Computed values

Compound & Space group & System & Theory & Mean atomic volume [A^3/atom] \\
\hline
LuSiO & R$\bar{3}$m, rhombohedral & - & MACE-MPA-0 (machine-learned potential) & 16.1 \\
Cs$_{2}$TaOBr$_{5}$ & I4mm, tetragonal & at 3 GPa & SG4 & 28.6 \\
CaCoS$_{2}$O$_{8}$ & C2/m, monoclinic & - & GGA-PBEsol & 12.2 \\
Cd$_{2}$Hg$_{3}$S$_{2}$Te$_{3}$ & Imm2, orthorhombic & at 6 GPa & GGA-PBEsol & 22.6 \\